DFT results

praseodymium oxyselenide (Pr$_2$O$_2$Se) in P-3m1 by r2SCAN (remark: 4f moments left out) → total magnetic moment per atom 0.00 μB/atom
Ti$_3$Co$_4$SnSi$_2$ in P3m1 by r2SCAN → total magnetic moment per atom 0.00 μB/atom
AgMnCl$_3$ in R32 by r2SCAN+rVV10 → total magnetic moment per atom 0.00 μB/atom
calcite-type gallium borate by r2SCAN+rVV10 → total magnetic moment per atom 0.00 μB/atom
Ti3SnN in Pm-3m by PBE → total magnetic moment per atom 0.38 μB/atom
NaBaFe2O6 in R-3m by r2SCAN+U → total magnetic moment per atom 0.40 μB/atom
BiSbBr$_2$ in C2/m by vdW-DF-cx → total magnetic moment per atom 0.00 μB/atom
cubic SrF2 in Fm-3m by HSE06 → total magnetic moment per atom 0.00 μB/atom
Li2Ca3Sb4 in P21/c by r2SCAN+rVV10 → total magnetic moment per atom 0.00 μB/atom
TlYS$_2$ in P-3m1 by r2SCAN → total magnetic moment per atom 0.00 μB/atom
Y$_3$AuAl$_5$ in P-62m by r2SCAN → total magnetic moment per atom 0.00 μB/atom
CsMg$_2$AuBi$_2$ in I4/mmm by r2SCAN+rVV10 → total magnetic moment per atom 0.00 μB/atom
KTaSe3 in P63mc by r2SCAN → total magnetic moment per atom 0.00 μB/atom
K2Mg(CO3)2 in R-3m by r2SCAN+rVV10 → total magnetic moment per atom 0.00 μB/atom
InGa$_3$Te$_6$ in Cm by r2SCAN → total magnetic moment per atom 0.00 μB/atom
CaLa2B2N4 in Immm by r2SCAN → total magnetic moment per atom 0.00 μB/atom
TiV$_2$Mn$_2$ in P4/nmm by r2SCAN → total magnetic moment per atom 0.00 μB/atom
ThIn in P-62m by r2SCAN → total magnetic moment per atom 0.00 μB/atom
RhSi$_2$ in Fm-3m by r2SCAN → total magnetic moment per atom 0.00 μB/atom
EuIrP in P2$_1$3 by r2SCAN → total magnetic moment per atom 2.28 μB/atom
EuTa$_4$C$_2$N$_3$ in P6$_3$mc by r2SCAN → total magnetic moment per atom 0.00 μB/atom
YHf$_4$Ga$_4$As in Pmmn by r2SCAN → total magnetic moment per atom 0.00 μB/atom
TlCrMo$_2$O$_8$ in P-3 by r2SCAN → total magnetic moment per atom 0.00 μB/atom
γ-Fe$_2$WO$_6$ by r2SCAN → total magnetic moment per atom 0.00 μB/atom